DFT results

Compound, Case, Functional, Remark, Result
low-density a-InGaZnO4 (ρ = 5.24 g/cm³), "O atom (bonded to 1 In, 2 Ga and 1 Zn at 1.85 to 2.39 Å), defect-free, quenched sample 2", HSE06 on r2SCAN geometries, "such values missed their lab check; a learned potential made the glass; the sign means little, as η is near 1", ¹⁷O quadrupolar coupling constant C_Q 4.34 MHz
methyl-functionalized amorphous SiO2 (model of SiOCH) with 2.8 Si-CH3/nm² and 1.4 OH/nm², "reaction O-[C5H10F3Si]* + Ru(EtCp)2 → O-Ru(EtCp)* + [C5H10F3Si]EtCp (Ru(EtCp)2 = bis(ethylcyclopentadienyl)ruthenium) at a full inhibitor layer of (dimethylamino)dimethyl(3,3,3-trifluoropropyl)silane (bound by SiMe2(C2H4CF3)(NMe2) + H* → SiC5H10F3* + C2H7N; 0.7 per nm²), 1.45 nm² cell", optB88-vdW//r2SCAN+rVV10, not checked against measurements; one patch of a glass that a learned potential made; the slab may have a lower form, energy of the adsorbed products relative to the separated reactants 2.04 eV; net reaction energy with reactants and products at infinite separation 3.49 eV